Simulation summary

## MnFeZn4 [P4/mmm]
LDA results
average DOS within approximately ±0.2 eV of the Fermi level: 0.545 states/eV per atom
spin polarisation in the vicinity of the Fermi level: -0.11 %
maximum atom-resolved spin moment: 2.203 μB

## TaW2Mo5 [I4/mmm]
HSE06 results
average DOS within approximately ±0.2 eV of the Fermi level: 0.424 states/eV per atom

## Ca2LaC2 [R-3m], cell parameters taken from Ca2LaN2
r2SCAN+D3(BJ) results
average DOS within approximately ±0.2 eV of the Fermi level: 1.460 states/eV per atom

## TiMo2Ru [I4/mmm], on the lattice of TiTa2Ru
WC results
average DOS within approximately ±0.2 eV of the Fermi level: 0.622 states/eV per atom